ωB97M-V//r²SCAN+rVV10 predicts that bis(ethylcyclopentadienyl)ruthenium adsorbed on a full inhibitor layer of (dimethylamino)trimethylsilane (bound by SiMe3(NMe2) + H* → SiC3H9* + C2H7N; 2.5 per nm²), less one molecule per cell, on amorphous HfO2 with 6.7 OH per nm² (1.19 nm² cell) (remark: not checked against measurements; one patch of a glass that a learned potential made) has a non-dissociative adsorption energy (negative if bound) of -1.22 eV. LC-ωPBE-D3(BJ)/SMD//B3LYP-D4 predicts that the aqueous cleavage of the Si-As bond of Si(OH)3-AsH2 (a cluster model of arsenic-doped silicon) by HF2⁻ (3 additional explicit water molecules, 1 M etchant, associative mechanism) (remark: this method missed its lab check) has a free energy of the pre-reaction complex with respect to the isolated reactants at 25 °C of 14.1 kJ/mol, a Gibbs free energy change at 25 °C from the separated reactants to transition state 1 (Si-F bond-forming step) of 62.6 kJ/mol, a free energy of intermediate 1 (adduct) at 25 °C with respect to the separated reactants of 38.0 kJ/mol, a Gibbs free energy change at 25 °C from the separated reactants to the second intermediate, with the bond broken and a new group bonded to the central atom of 25.1 kJ/mol and a free energy of the product complex with respect to the isolated reactants at 25 °C of -73.2 kJ/mol. r2SCAN meta-GGA gives a vacancy of N in β-Si3N4 in P63/m (on the N site with 3 Si neighbours at a mean 1.73 Å, net spin 0 μB at charge +3 and 1 μB at charge +2) (remark: one charge is never the lowest (negative U); the carrier changes its orbital on the way; from an extrapolated curve; such barriers missed their lab check, and real ones can be far lower) a classical thermal barrier for electron capture from the 1D configuration-coordinate model, starting charge state +3 of 0.98 eV. rev-vdW-DF2//r²SCAN+rVV10 gives the reaction Ru(tmm)(CO)3 → C7H5O3Ru* + H* (by C-H scission; Ru(tmm)(CO)3 = tricarbonyl(trimethylenemethane)ruthenium) on clean (110) facet of Mo (surface cell area 1.12 nm²) (remark: r2SCAN+rVV10 missed its lab check on barriers; the adsorbed molecule has a nearly broken bond) an activation barrier relative to the adsorbed state of 0.54 eV. r²SCAN with HSE06 band edges gives the point defect Ru_{Y} in YAG (yttrium aluminium garnet) in Ia-3d, cubic (remark: less sure for a partly filled d or f shell; the host's gap may be too narrow) a charge-state transition level (-/2-) referenced to the VBM of 5.47 eV and a charge-state transition level (-/2-) under the CBM of 0.78 eV. HSE06-D3(BJ)//r²SCAN+rVV10 predicts that the etch step (*O)2SiF2 + CHF3(g) → (*O)SiF3 + *OCHF2 (CHF3 breaking the Si-O back bond) on α-quartz SiO2(0001) surface with 9.7 geminal OH groups per nm² (cell area 1.44 nm²) has a computed band gap of the thin slab before the reaction step, including surface states of 7.41 eV, a highest occupied orbital energy of the initial slab on the absolute vacuum scale of -9.11 eV, an E_LUMO (slab, before reaction, vs. vacuum) of -1.70 eV, a computed E_g of the thin slab at the TS, surface states included of 4.34 eV and a computed thin-slab energy gap with the products still on the surface, taking surface states into account of 7.47 eV. HSE06 + Boltzmann transport with a constant mean free path predicts that YZnSn2 in P4/nmm, tetragonal (at the r2SCAN equilibrium geometry) (remark: the same calculation in r2SCAN missed its lab check) has an ordinary R_H (B ∥ a, B → 0, 295 K) of 3.88 ×10⁻¹⁰ m³/C, a 295 K low-field ordinary Hall coefficient (B along c, electrons negative, holes positive) of 2.32 ×10⁻¹⁰ m³/C and an orientationally averaged weak-field ordinary Hall coefficient at 295 K of 3.36 ×10⁻¹⁰ m³/C. ωB97M-V//ωB97X-D3(BJ) gives the gas-phase reaction Mo(O)HCl⁻ → Mo(O)H⁻ + Cl (remark: not checked against measurements; a ground state's spin is unsure) a 0 K dissociation energy of 5.28 eV. rev-vdW-DF2 predicts that SiHCH3* → CH3* + SiH* on the Si-terminated TiSi(210) surface (b < c < a) (remark: this method missed its lab check) has an activation energy from the adsorbed reactant of 1.25 eV. r²SCAN-D4//ωB97X-D3(BJ) predicts that gaseous RuI(CO)2 (name: dicarbonyliodoruthenium) (remark: not checked against measurements; probably a little low, as the bonds to iodine come out too short) has a vertical EA of 2.48 eV and a VDE (anion) of 2.83 eV. PBEsol ΔSCF on r²SCAN+rVV10 geometries predicts that an N atom (in NH2; bonded to 2 H, and to O of the surface; accepting an H bond from O) of reacted NH (turned into NH2 (with H from the slab, on O)) on hydroxylated α-Al2O3(0001) termination with 15.3 μ-OH/nm² (surface coverage 0.73 nm⁻²) (remark: not checked against measurements; other products may be lower) has an E_B(N 1s) − E_B(N 1s of N bonded to 3 H in gas-phase NH3) of -1.03 eV. LAK on r²SCAN geometries gives an In atom (neighbours O at 2.10, 2.11, 2.12, 2.15 and 2.22 Å; nearest metal In at 3.16 Å; 2.55 Å from the defect) at an O vacancy (charge +1; the missing O was bonded to 4 In; nearest metals In at 2.0 Å, In at 2.3 Å, In at 2.6 Å, In at 3.4 Å and In at 3.9 Å) in amorphous In-Ga-O with In:Ga = 3:1 (remark: not checked against measurements; a learned potential made the glass; it may ionize in a larger cell; the isotropic part lacks core polarization; this form is never the stable one in HSE06) a Fermi contact term for ¹¹⁵In of 166 MHz, an A_min(¹¹⁵In) (hyperfine principal value of smallest magnitude) of 154 MHz, a ¹¹⁵In HFCC (intermediate-magnitude principal component) of 155 MHz and a ¹¹⁵In HFCC (largest-magnitude principal component) of 188 MHz. r2SCAN meta-GGA predicts that a Ga atom (bonded to 6 O; 2.89 Å from the defect) at interstitial H (charge +1; as a hydroxyl; nearest metals Zn at 2.2 Å, Zn at 2.4 Å, Zn at 2.5 Å, Ga at 2.7 Å and Zn at 2.9 Å) in amorphous Ga-Zn-O with Ga:Zn = 2:1 (remark: not checked against measurements; a learned potential made the glass; without the cell's charged background, about 0.2 eV higher per unit of positive charge; with the core hole its sign may differ) has an initial-state Ga 1s core-level binding energy shift relative to the Ga average in the defect-free film of -0.15 eV and an initial-state Ga 1s core-level binding energy shift relative to the same atom in the defect-free structure of 0.16 eV. HSE06 hybrid DFT gives interstitial H near the interface of Si3N4 on the polar faces of GaN (5.4 Å into the GaN from interface 2, the N face, (000-1), of GaN against Si3N4, bonded to 1 Ga + 1 N at charge +1, bonded to 3 Ga at charge -1) (remark: one site in one model; one charge is only metastable; the H stays a proton, with its electrons on the stack's own atoms; this method missed its lab check) a (+1/0) charge transition level above the VBM of GaN of 3.44 eV, a CTL (+1/0) depth below the GaN CBM of -0.23 eV, an E_t − E_v (+1/0), a-Si3N4 of 3.19 eV and a conduction band minimum of amorphous Si3N4 minus the (+1/0) charge transition level of 1.25 eV. CCSD(T) with measured sublimation enthalpies and rev-vdW-DF2's formation energy of the solid predicts that the reaction 1/2 [RhCl(PF3)2]2(g) + 2 AlI3(g) → RhAl(s) + AlClI2(g) + 2 PF3(g) + 2 I2(g) has a reaction enthalpy ΔH at T = 298 K of 1.95 eV. HSE06-D3(BJ)//r²SCAN+rVV10 predicts that the reaction Ru(C5H5)(C5H4)* + H2 → RuH(C5H4)* + CpH on Cu2O(100) with 5.6 bridging OH per nm² (a model of copper's native oxide), carrying the product of RuCp2 → C10H9Ru* + H* (by C-H scission, and then H2O leaves to the gas, taking the surface's OH with it) (surface cell area 1.43 nm²) (remark: not checked against measurements; its electronic state is in doubt; the precursor's own reaction is doubtful) has a reaction energy to the fully separated products, referenced to the separated reactants of 2.72 eV and a ΔE_des (gaseous product) of 1.41 eV. DD-PBE0 on HSE06 geometries gives the point defect Fe_{Ga} in beta-gallium sesquioxide in C2/m, monoclinic (S = 5/2 center of charge 0 and roughly Cs symmetry, on the Ga site coordinated by 6 O at 2.00 Å on average) a total spin-up minus spin-down population of the Fe atoms of 4.32 electrons, a total spin-up minus spin-down population of the Ga atoms of 0.03 electrons and a total spin-up minus spin-down population of the O atoms of 0.64 electrons. r²SCAN-D4/SMD//B3LYP-D4 with no outer waters and a literature proton hydration energy gives the acid dissociation [MnO3(OH)] ⇌ [MnO4]⁻ + H⁺ in water (remark: the same calculation in ωB97M-V/SMD missed its lab check; the method's mean absolute error on like measurements is 4.0 log units) a negative base-10 logarithm of the acid dissociation constant at 25 °C of -9.2. RPBE predicts that 6R-calcium disilicide has a unit cell dimension a of 3.9052 Å and a unit cell dimension c of 30.7947 Å. In experiments on it, a = 3.855, c = 30.6 Å (C12). DFT (PBEsol) gives rutile TiO2 ((101) film strained 50% of the way to the lattice of SnO2, space group P1) (remark: not checked against measurements) a lowest zone-centre optical mode frequency (24-atom cell, LO–TO splitting neglected) of 24 cm⁻¹ and a highest zone-centre optical phonon frequency in the 24-atom cell without LO-TO splitting of 772 cm⁻¹. rev-vdW-DF2 predicts that Cl in place of one N atom 2.1 Å below the TiN(100) surface (remark: this method missed its lab check on pure metals) has a substitution energy (Cl taken from gaseous HCl minus ½ H2, N returned to gaseous NH3 minus 3/2 H2) of 4.97 eV and a segregation energy ΔE_seg referenced to a like site 4.3 Å beneath the surface (negative values favour this site) of 0.51 eV. scalar-relativistic r²SCAN predicts that an isolated neutral Ta–Re atom pair (Re → Ta (at rest), vs. E_lab, classical scattering on the repulsive part of V(r), lowest state found) (remark: not checked against measurements) has a nuclear stopping cross section per target atom at a projectile energy of 203 eV of 499 eV Å², a nuclear stopping cross section per target atom at a projectile energy of 609 eV of 1040 eV Å², a nuclear stopping cross section per target atom at a projectile energy of 2029 eV of 2140 eV Å² and a nuclear stopping cross section per target atom at a projectile energy of 6087 eV of 3840 eV Å². CCSD(T)//ωB97X-D3(BJ) predicts that SiH2F⁺ formation from gas-phase SiH2FBr (e⁻ + SiH2FBr → SiH2F⁺ + Br + 2e⁻) (remark: not checked against measurements) has a minimum energy thermochemically required for the reaction at 0 K of 12.16 eV. r²SCAN on r²SCAN+rVV10 geometries predicts that a Br atom (bonded to 3 Cu of the surface; one of 2 alike) of reacted GeBr4 (split into Br2Ge (on Cu) and 2 × Br (on Cu)) on uncovered (111) face of copper (surface coverage 1.14 nm⁻²) (remark: other products may be lower) has a Br Bader charge (ground state) of -0.45 e, a QTAIM charge of Br in the presence of the core hole, including the hole's charge of 0.03 e and a ΔN_Bader of the adsorbate (core-hole state minus ground state, overestimates charge transfer) of 0.65.